DFT results

CuPt-ordered GaAlAs$_2$, (0001) plane strained biaxially by +1.5%, remaining dimensions unchanged by r2SCAN meta-GGA -> mean distance to the nearest neighbour 2.470 Å, shortest distance from As to its first shell of neighbours 2.470 Å, longest distance from As to its first shell of neighbours 2.489 Å
PbCd$_4$SeTe$_4$ (#139), fixed PbSn$_4$SeTe$_4$ cell by PET-MAD-S 1.6 (machine-learned potential) (remark: without LO-TO splitting) -> highest zone-center phonon 107 cm-1
21R-SiC (R3m), +1.2% uniaxial strain along [1-100] by GFN1-xTB (tight binding) -> theoretical smallest direct gap 2.943 eV [measured: unstrained SiC (cubic, F-43m): smallest direct gap 6.0 eV (300 K)]
Mg$_2$TaN$_3$ (#36) by DD-r2SCANH -> theoretical band gap 4.8 eV